First-principles data

Crystal; System; Functional; Remark; Result
amorphous InGaZnO4 cooled from the melt at 270 K/ps; "O atom (bonded to 3 In and 1 Ga; 3.41 Å from the defect) at an O vacancy (charge +2; the missing O was bonded to 2 In and 1 Ga; nearest metals In at 2.6 Å, In at 2.6 Å, Zn at 2.8 Å, In at 2.9 Å and Ga at 3.1 Å)"; DFT (r2SCAN); "not checked against measurements; a learned potential made the glass; without the cell's charged background, about 0.2 eV higher per unit of positive charge; with the core hole its sign may differ"; "initial-state O 1s core-level shift (CLS) from the mean O binding energy in the defect-free film 0.68 eV; initial-state O 1s core-level binding energy shift relative to the same atom in the defect-free structure 0.17 eV"
borosilicate glass (Si30B8O72 model, Si:B = 15:4); reaction Si-O + H2O → Si-OH + H-O of one molecule with one Si-O bond, on average for 3 bonds taken as representative; rev-vdW-DF2 on r2SCAN+rVV10 geometries; "the same calculation in r2SCAN+rVV10 missed its lab check on reaction energies; the glass is a bond-switching model"; reaction energy ΔE referenced to the isolated molecule and the bare glass, negative if favorable 0.39 eV